{"formula": "Fe2Pt2Pd5", "sg": "C2/m", "xc": "HSE", "computed E_gap [eV]": 0.00}